Calculated properties

[r²SCAN+D3(BJ)] Sb2Si3S9 (P63/m), +1% biaxial strain in the (0001) plane: harmonic mean of the directional hole effective masses = 2.326 m_0, energy difference ΔE with respect to the unstrained lattice = 0.772 meV per atom, mean biaxial stress (tension positive) = 0.528 GPa
[r²SCAN+rVV10] C16H12N2O8PtS4 (P-1, No. 2) (remark: doubtful): harmonic mean of the directional hole effective masses = 8.892 m_0
[rev-vdW-DF2] CaS2C2O6F6 (R-3, No. 148), +2.4% biaxial strain in the (0001) plane, other dimensions held (remark: doubtful): harmonic mean of the directional hole effective masses = 6.186 m_0
[LDA] lithium cyanamide (Li2CN2) (I4/mmm, No. 139), +1% biaxial strain in the (001) plane: harmonic mean of the directional hole effective masses = 1.050 m_0, energy difference ΔE with respect to the unstrained lattice = 0.157 meV per atom, mean biaxial stress (tension positive) = 0.719 GPa
[HLE16] hafnium zirconium palladium sulfide (HfZrPdS6) (P1, No. 1) (remark: doubtful): harmonic mean of the directional hole effective masses = 1.414 m_0
[LDA] SiCl2F3I (Cmce): harmonic mean of the directional hole effective masses = 1.381 m_0
[LDA] carbon dioxide (CO2) (C2/c, No. 15), at 3 GPa: harmonic mean of the directional hole effective masses = 2.369 m_0
[LDA] ordered InP0.875Sb0.125 (P-4m2, No. 115) (remark: doubtful: the gap is so narrow that the bands may be inverted): harmonic mean of the directional hole effective masses = 0.060 m_0
[MS2] NaBeBi (P4/nmm): harmonic mean of the directional hole effective masses = 0.118 m_0
[PBEsol+D3] wurtz-kesterite Ag2ZnSiS4, at 6 GPa: harmonic mean of the directional hole effective masses = 0.799 m_0
[PBEsol] Al2B4PAs5 (Cm): harmonic mean of the directional hole effective masses = 0.336 m_0
[HSE06] calcium cadmium sulfide (Ca3CdS4) (Pmmm, No. 47) (remark: doubtful): harmonic mean of the directional hole effective masses = 0.736 m_0